Computed values

1. trigonal WMoTe4 (space group P-3m1, #164): HSE06@PBE calculated band gap Eg 1.11 eV
2. orthorhombic Ba2OI2 (space group Ibam, #72): HSE06@PBE calculated band gap Eg 4.31 eV
3. Na5F3Cl2 (space group R-3m), at 3 GPa: PBEsol calculated band gap Eg 4.08 eV
4. tetragonal Sc2AlN3 (space group I4/mmm, #139), under biaxial strain of +2.4% in the (110) plane: WC calculated band gap Eg 0.29 eV
5. Ga5AlP6 (space group Pm): r2SCAN calculated band gap Eg 1.89 eV
6. PbTiO2Se (space group Pmm2): PBEsol calculated band gap Eg 0.00 eV
7. cubic LaAlO3: HSE06@PBE calculated band gap Eg 5.16 eV; vs lab value: LaAlO3 (perovskite): band gap 5.6 eV (d-state bandgap)
8. orthorhombic MoWO6 (space group Amm2, #38), under biaxial strain of -0.8% in the (001) plane: HSE06@PBE calculated band gap Eg 3.07 eV
9. GeSi5N8 (space group Pm): PBE+D2 calculated band gap Eg 3.94 eV
10. cubic ZrNF (space group F-43m, #216): HSE06 calculated band gap Eg 4.72 eV
11. defect chalcopyrite ZnGa2S4 (space group I-4, #82): HSE06@PBE calculated band gap Eg 3.46 eV
12. GeSnI4, 2D form, biaxial in-plane strain ε = +1.5%: r2SCAN calculated band gap Eg 2.07 eV